- AlBe2Si2N5 (P21, monoclinic): DFT (r2SCAN) formation energy from the elements -1.41 eV/atom
- Ge2SO12Se3 (R-3, rhombohedral): r2SCAN+rVV10 formation energy from the elements -1.22 eV/atom
- Mo6AuLa3O24 (P1, triclinic): r2SCANh formation energy from the elements -2.36 eV/atom
- W9C10 (P-6, hexagonal), spin-restricted: DFT (r2SCAN) formation energy from the elements -0.07 eV/atom
- Tb3Mg2B4 (P-3m1): r2SCAN+rVV10 formation energy from the elements -0.43 eV/atom
- Al2AgNaF8 (P21/c, monoclinic): hybrid DFT (HSE06) formation energy from the elements -3.17 eV/atom
- half-Heusler NiMgSb (F-43m, cubic): DFT (r2SCAN) formation energy from the elements -0.44 eV/atom
- Sn2P2Se6 (R-3, rhombohedral): DFT (r2SCAN) formation energy from the elements -0.26 eV/atom